At the PBE level, In2TeS in Fmmm (+1.2% shear strain between [100] and [010]) shows a calculated lowest direct bandgap of 0.265 eV.